When a neutral Hf vacancy (V_Hf) in CaHfO₃ (calcium hafnium oxide) [Imma] (30-atom cell) is calculated with optB86b-vdW, the net magnetic moment of the simulation cell (spin only) is 3.999 μB and the maximum site-projected spin moment is 0.459 μB.
When Cd on the Al site (Cd_Al) (4-fold site) in LaAl intermetallic [Cmcm] (12.5% Cd) is calculated with DFT-r2SCAN, the unit cell dimension a is 9.457 Å, the unit-cell edge length b is 7.861 Å, the lattice parameter c is 5.785 Å, the mean dopant–neighbour distance over the 4 closest atoms is 2.850 Å and the atomic volume change ΔΩ/Ω_0 is 1.223 %.